Computed values

Calculations on a neutral zirconium vacancy defect in ZrRhSn (P-62c) (μ_Zr at the Zr-rich limit) with r2SCAN meta-GGA yield a formation energy without structural relaxation of 3.63 eV and a variation of the total magnetic moment of 0.0 μ_B.
With HSE06 hybrid DFT, we obtain for the chlorine-oxygen pair (Cl_S–O_S) in 2H-tungsten disulfide a pair binding energy (energy cost of separating the pair) for p-type limit, E_F = E_v of 0.07 eV, a pair binding energy (energy cost of separating the pair) for E_F = E_v + E_g/2 of 0.07 eV, a pair binding energy (energy cost of separating the pair) for n-type limit, E_F = E_c of 0.12 eV and a pair binding energy (energy cost of separating the pair) for neutral defects of 0.12 eV.
With HSE06 hybrid DFT, we obtain for the (0001) facet of Y6MoO12 (R-3) (3 O termination above 3 O and 3 Y, from the bulk band edges) an ionization potential (IP) of 7.01 eV.
Calculations on antisite bismuth on the silver sublattice in AgBi4F13 (I-4) with r2SCAN with HSE06 band edges (remark: further charges may be stable) yield an ε(+2/+1) − E_v of 3.36 eV and an E_c − ε(+2/+1) of 2.30 eV.